DFT results

HfO2 [Pca21], vacancy of Hf, charge -3, spin 1/2, about C1 symmetry, nucleus: Hf with 7 O at 2.03 to 2.26 Å, 3.2 Å from the atom with the most spin by r²SCAN on HSE06 geometries (remark: this charge is never the stable one; the electron may be partly the host's own; the isotropic part lacks core polarization) -> ¹⁷⁷Hf isotropic hyperfine parameter a<sub>iso</sub> -3.32 MHz, axial hyperfine constant b of hafnium-177 with A∥ = a + 2b -0.16 MHz